Simulation summary

Formula & Symmetry & System & Method & Remark & Result \\
\hline
tetragonal (P42/nmc) Hf0.5Zr0.5O2 & - & clamped to the polar phase's (001) plane at +1% biaxial strain, in its own lowest orientation, one quasi-random Hf16Zr16O64 cell & DFT-LDA & the same calculation in r2SCAN+rVV10 missed its lab check & energy relative to the polar orthorhombic Pca2_1 film 57.1 meV per formula unit \\
non-crystalline In–Ga–Zn oxide with [In]:[Ga]:[Zn] = 1:3:6 & - & O atom (bonded to 1 Ga and 2 Zn; to 1 Ga and 3 Zn without the defect; 2.36 Å from the defect) at an O vacancy holding one H (charge -1; as H on metal; the missing O was bonded to 1 Ga and 3 Zn; nearest metals Ga at 1.7 Å, Zn at 2.0 Å, Zn at 2.7 Å, Zn at 3.1 Å and Zn at 3.2 Å) & HSE06 on r2SCAN geometries & such values missed their lab check; a learned potential made the glass; it may ionize in a larger cell; metals trap two of the electrons, and in HSE06 such forms are almost never as stable as charge +1 & ¹⁷O quadrupolar coupling constant C_Q 5.16 MHz \\
adsorbate-free (100) surface of Si0.5Ge0.5 with p(2×2)-ordered tilted dimers & - & C atom (bonded to O and 2 C, and to Ge of the surface) of intact adsorbed hexafluoroacetylacetone (enol), coverage 0.82 per nm² & PBEsol ΔSCF on r2SCAN+rVV10 geometries & its lab check passed, but had no case like this; one random arrangement of the alloy & C 1s BE (vs. E_vac of the adsorbate-free surface, one-point calibration to experiment) 291.24 eV \\
baddeleyite-type HfO2 & - & (H_i–N_O) defect complex, charge +1, spin 1/2, on the O site with 3 Hf at a mean 2.08 Å, about C1 symmetry, nucleus: Hf with 6 O at 2.05 to 2.24 Å and 1 N at 2.17 Å, 2.17 Å from the atom with the most spin & HSE06 hybrid DFT & this charge is never the stable one; the isotropic part lacks core polarization & isotropic hyperfine coupling constant of ¹⁷⁷Hf -16.8 MHz; axial part (A∥ − A_iso)/2 of the ¹⁷⁷Hf hyperfine tensor 0.38 MHz \\
antipolar orthorhombic (Pbca) Hf0.5Zr0.5O2 doped with 6.25 cat.% Al, charge-compensated by oxygen vacancies on 1.56% of the O sites & - & stress-free, one quasi-random Hf15Zr15Al2O63 cell & r2SCAN meta-GGA & not checked against measurements & pseudocubic short-axis length 5.012 angstrom; intermediate pseudocubic lattice parameter 5.073 angstrom; pseudocubic long-axis length 5.220 angstrom \\
OH-covered m-ZrO2(-111) with 4.5 nm⁻² bridge-bonded OH, after one-for-one F-for-OH exchange of 4.5 OH nm⁻² & - & removal of one surface atom as ZrF4(g), 1.33 nm² cell & HSE06//r2SCAN+rVV10 & not checked against measurements; an upper bound & lowest removal energy found among the sites, with any ligands supplied by the surface 6.72 eV \\
low-k organosilicate glass (SiCOH) with a 2:3 CH3:Si ratio (Si27C18O45H54 supercell) & - & reaction Si-O + H2O → Si-OH + H-O of one molecule with one Si-O bond, lowest found in a search over such bonds & rev-vdW-DF2 on r2SCAN+rVV10 geometries & the same calculation in r2SCAN+rVV10 missed its lab check on reaction energies; the glass is a bond-switching model & reaction energy ΔE referenced to the isolated molecule and the bare glass, negative if favorable -0.45 eV \\
rutile GeO2 & - & (V_O–Si_Ge) defect complex, charge 0, atom: O with 1 Si at 1.67 Å and 2 Ge at 1.90 Å, 1.7 Å from the defect & r2SCAN ΔSCF & such values missed their lab check & ΔEB(O 1s) relative to the perfect crystal 0.74 eV; initial-state contribution to the O 1s core-level shift relative to the perfect crystal 0.41 eV; final-state term of the O 1s CLS (referenced to the defect-free bulk) 0.33 eV \\
tetragonal (P42/nmc) ZrO2 with Sc on 12.5% of the cation sites and Nb on 12.5% of the cation sites & - & stress-free, one quasi-random Zr24Sc4Nb4O64 cell & r2SCAN meta-GGA & not checked against measurements & average high-frequency dielectric constant ε∞ 5.14 \\
ferroelectric Pca2_1 HfO2(001) film sandwiched between Au(111) electrodes under short-circuit conditions & - & 8 cation planes thick, fcc Au strained to fit the film, abrupt single-domain model, polarization counted from cubic fluorite & r2SCAN+rVV10 & not checked against measurements; an electrode reconstructed & out-of-plane zero-field polarization of the structure at the film center, relative to cubic fluorite 56.1 μC cm⁻²; D (mid-film) 56.2 μC cm⁻²; out-of-plane strain at the film centre with respect to bulk constrained to the same in-plane lattice -0.4 % \\
wurtzite BeO & P63mc & Cu on Be's site next to a vacancy of Be, in the lowest form on its migration path & HSE06 hybrid DFT & a rival form or path lies close; not checked against measurements & relaxation volume at charge -2, Fermi level at the top of the valence band 13.3 Å3; relaxation volume of the defect with charge -2, electron chemical potential at the CBM -2.7 Å3 \\
ZrN & Fm-3m, No. 225 & freestanding [110]-oriented nanowire, 0.61 nm in diameter,, 8 atoms per repeat, as Zr4N4, 300 K, current along the wire & r2SCAN meta-GGA & not checked against measurements; magnetic here, unlike the bulk, perhaps spuriously; very sensitive to the Fermi level & G_ball (ΔEF = -0.2 eV) 2.91 G₀; G_ball (ΔEF = -0.1 eV) 2.75 G₀; G_ball (ΔEF = +0.1 eV) 1.02 G₀; G_ball (ΔEF = +0.2 eV) 1.53 G₀ \\
substrate-free Hf0.5Zr0.5O2 film with a thickness of 8 cation layers, cut parallel to the (001) plane of the polar Pca21 crystal & - & polar axis c, Hf and Zr in alternate planes, with 1 × (OH⁻ added on the positive face and H⁺ added on the negative face) per 26 Å² cell & r2SCAN+rVV10 & not checked against measurements; sensitive to the arrangement of H; the k-mesh can miss a band edge & ionization energy at the positive polar face 6.63 eV; ionization potential of the negatively polarized surface 6.35 eV; electron affinity χ of the positively poled surface 2.69 eV; Eea (negatively polarised face) 2.40 eV; calculated band gap (counting any surface states) 3.9 eV \\
H_i defect in amorphous In-Ga-Zn oxide, cation ratio In:Ga:Zn = 4:2:3 & - & mean over sites & HSE06 (relaxed in HSE06) + transition-state theory with r2SCAN prefactors & a learned potential made the glass; not checked against measurements; only 10 of 24 sites gave a value; a larger cell would probably lower r2SCAN's barrier at most sites & log10 of the rate in Hz at 100 °C for the lowest-barrier hop that takes H off a metal and into a hydroxyl, charge -1 -1.3; log10 of the rate in Hz at 250 °C for the lowest-barrier hop that takes H off a metal and into a hydroxyl, charge -1 2.8; log10 of the rate in Hz at 400 °C for the lowest-barrier hop that takes H off a metal and into a hydroxyl, charge -1 5.2 \\
InF3(01-12) & - & reaction InI3* → In vacancy + InI3(g) at a top In atom (originally bonded to 6 F), 1.17 nm² cell & ωB97M-V//r2SCAN+rVV10 & not checked against measurements; a state may be metastable & E_des(etch product) 2.52 eV \\
F-decorated Ge dangling-bond defect (two Ge-Ge back bonds, one Ge-O back bond) close to the Ge(001)-HfO2 interface & - & 0.3 Å into the Ge from interface 2, the lower (001) face of Ge against HfO2 & HSE06 hybrid DFT & one site in one model; shallow levels aren't counted; a lower structure may be missing & stable charge state throughout the Ge band gap 0.00 e \\
non-crystalline In–Ga–Zn oxide with [In]:[Ga]:[Zn] = 1:3:2 & - & In atom (with a share of the trapped electrons; neighbours O at 2.19, 2.23, 2.35, 2.45 and 2.55 Å; nearest metal Zn at 2.72 Å; 2.04 Å from the defect) at an O vacancy (charge 0; the missing O was bonded to 1 In, 1 Ga and 1 Zn; nearest metals Zn at 1.7 Å, In at 2.0 Å, Ga at 2.6 Å, Zn at 3.2 Å and Ga at 3.6 Å) & HSE06 on r2SCAN geometries & such values missed their lab check, which had only other elements; a learned potential made the glass & C_Q (e²qQ/h) of ¹¹⁵In 377 MHz; electric-field-gradient (EFG) asymmetry η 0.30 \\
GaAs & - & Ba_Ga, charge -1, Ba relaxed off the site & DFT (PBEsol) & its small supercell probably lowers the symmetry; from a small supercell, whose images affect the defect strongly & interatomic distance from Ba to each of its 3 nearest As among the neighbours of Ba and of its original site 2.98 angstrom; d(Ba–As) for the 4th closest As atom among the neighbours of Ba and of its initial site 3.01 angstrom \\
gas-phase DI channel e⁻ + NbF2Cl → 2e⁻ + NbFCl⁺ + F & - & - & CCSD(T)//ωB97X-D3(BJ) & not checked against measurements & thermochemical threshold Eth(0 K) 14.04 eV \\
rearranged form of amorphous Si3N4 with F and NH & - & one impact of a neutral 25 eV Ar atom, incident along the normal, aimed at a point 0.1 Å from the highest Si atom, on a line that passes 0.69 Å from F 0.6 Å above the top and 0.10 Å from Si 0.8 Å below the top, slab at 0 K & r2SCAN molecular dynamics & one trajectory, not a mean; a learned potential made the glass & largest depth attained by Ar along the inward normal from the uppermost host atom (negative above it) -0.46 angstrom; distance of closest approach between the projectile and any F atom 1.61 angstrom; distance of closest approach between the projectile and any N atom 2.06 angstrom; distance of closest approach between the projectile and any Si atom 2.17 angstrom; peak recoil kinetic energy of any single Si atom in the slab 1.09 eV; peak recoil kinetic energy of any single N atom in the slab 1.79 eV \\
a-InGaZnO4 (low density, 5.24 g/cc) & - & Zn atom (bonded to 4 O at 1.96 to 2.14 Å), defect-free, quenched sample 5 & r2SCAN with semicore states & such values missed their lab check; a learned potential made the glass & ⁶⁷Zn quadrupole coupling C_Q (eQV_zz/h) 19.6 MHz \\
antipolar orthorhombic (Pbca) HfO2 with Y on 6.25% of the cation sites and Ta on 6.25% of the cation sites & - & stress-free, one quasi-random Hf28Y2Ta2O64 cell & DFT-LDA & not checked against measurements & pseudocubic short-axis length 4.961 angstrom; intermediate pseudocubic lattice parameter 5.012 angstrom; pseudocubic long-axis length 5.182 angstrom \\
3C-SiC & - & (V_C–B_C) defect complex, in its lowest form at each charge & r2SCAN meta-GGA & not checked against measurements & relaxation volume at charge +1, Fermi level at the top of the valence band 4.4 Å3; relaxation volume of the defect with charge +1, electron chemical potential at the CBM 3.9 Å3; min. slope of formation energy vs. (001) biaxial tensile strain across orientational variants of the defect, q = +1, EF = VBM -100 meV/%; maximum dE_f/dε over defect orientations for biaxial tensile strain in the (001) plane, q = +1, EF at the VBM -51 meV/%; strain sensitivity of the defect formation energy under [110] uniaxial tensile stress, signed minimum over orientations (q = +1, Fermi level at VBM) -60 meV/%; max ∂E_form/∂ε for [110] uniaxial stress, tension positive, maximum taken over orientations, charge state q = +1, εF = VBM -15 meV/% \\
H at a subsurface interstitial site of Pd(100) & - & 1.6 H atoms/nm², most stable site 2.15 to 4.3 Å deep & r2SCAN+rVV10 on rescaled rev-vdW-DF2 geometries & the same calculation in rev-vdW-DF2 missed its lab check on pure metals & absorption energy per H atom with respect to H2 gas (negative when exothermic) -0.09 eV; energy referenced to hydrogen adsorbed on the surface 0.49 eV \\
gas-phase dissociation NEt2 → CH3CH2NCH2 + CH3 & - & parent molecule: diethylaminyl radical & CCSD(T)//ωB97X-D3(BJ) & not checked against measurements & bond cleavage energy at 0 K 0.94 eV \\
initially clean wurtzite ZnO(10-10) surface after adsorption of 4.5 HCl molecules per nm² & - & 1.34 nm² cell & r2SCAN+rVV10 & - & avg. Bader partial charge prior to modification, surface Zn binding 1 added Cl 1.24 e; ⟨q_Bader⟩ after modification, surface Zn coordinated by 1 added Cl 1.26 e; ⟨d(Zn–O)⟩ of the intact back bonds before modification for surface Zn bonded to 1 of the added Cl atoms 1.888 angstrom; avg. Zn-O back bond length, modified surface, intact bonds, surface Zn with 1 added Cl 1.994 angstrom \\
formation of C2H6* and Al* from Al(C2H5)* and H* on the Al-terminated RuAl (100) facet & - & - & r2SCAN+rVV10//rev-vdW-DF2 & the same calculation in rev-vdW-DF2 missed its lab check; a lower minimum lies just before the saddle & activation energy relative to the separately adsorbed reactants 1.32 eV \\
Al(N(CH3)2)2 adsorbed on Al-terminated θ-CuAl2(001) precovered with 13.7 O per nm² & - & 1.46 nm² cell & rev-vdW-DF2 & the surface itself rearranges; the layer rearranges into a higher form than its reference, and a lower one may exist; the layer has a lower arrangement that the search missed; may include a further rebuilding of the surface & shortest Al_ads–Al_surf distance 2.80 angstrom; closest N(ads)–Al(surf) contact 1.98 angstrom; longest aluminum-nitrogen bond length in the adsorbate 1.99 angstrom; longest carbon-nitrogen bond length in the adsorbate 1.49 angstrom \\
the aqueous cleavage of the Si-O bond of Si(CH3)3-OSiH3 (a cluster model of a low-k organosilicate) by H2O2 (keeping its O-O bond) & - & 3 further explicit waters, etchant at 1 mol/L, associative path & ωB97M-V/C-PCM//B3LYP-D4 & this method missed its lab check & free energy of activation ΔG_act (25 °C, max. rise from reactants or any prior minimum) 149.2 kJ/mol; log10 of the Eyring rate constant per bond (s⁻¹) at 25 °C and 1 M etchant -13.4 \\
gas-phase silylation Cu(hfac)(vtms) + SiH4 → Cu(SiH3)(vtms) + Hhfac & - & Hhfac: hexafluoroacetylacetone (enol), hfac: hexafluoroacetylacetonate, vtms: vinyltrimethylsilane, SiC5H12 & transition-state theory with Eckart tunneling on PW6B95-D3(BJ)//ωB97X-D3(BJ) & not checked against measurements & log₁₀ of the second-order rate constant (cm³ molecule⁻¹ s⁻¹) in the infinite-pressure limit at 100 °C -32.3; log₁₀ of the second-order rate constant (cm³ molecule⁻¹ s⁻¹) in the infinite-pressure limit at 200 °C -28.2; log₁₀ of the second-order rate constant (cm³ molecule⁻¹ s⁻¹) in the infinite-pressure limit at 300 °C -25.5; log₁₀ of the second-order rate constant (cm³ molecule⁻¹ s⁻¹) in the infinite-pressure limit at 400 °C -23.6 \\
C & Fd-3m, No. 227 & 60° perfect dislocation, Burgers vector 1/2⟨110⟩, line along ⟨110⟩, glide plane (111), core structure: glide set, with a 5/7 ring and its core atoms paired along the line, dipole array with cores 12 Å apart & r2SCAN meta-GGA & not checked against measurements & minimum bond angle at the core 93 degrees; upper limit of the bond-angle range at the core 139 degrees; (ΔV/V_bulk)_min of the atomic Voronoi cells at the core -11.4 %; upper limit of the per-atom Voronoi volume change with respect to the perfect crystal, core region 23.7 % \\
TiO2 in the rutile structure with Ge occupying 1 of the Ti sites in 8 formula units & - & (110) film clamped to the lattice of SnO2, space group P1, the ideal rutile cell's axes a ≤ b & PBEsol on r2SCAN+rVV10 geometries & not checked against measurements; for one orientation of the dopants & a-axis Born effective charge averaged over the Ti atoms 5.52 e; mean Born charge of titanium in the b direction 5.55 e; average Born effective charge of Ti along the c axis 6.11 e; a-axis Born effective charge averaged over the Ge atoms 4.94 e; mean Born charge of germanium in the b direction 4.92 e; average Born effective charge of Ge along the c axis 5.39 e \\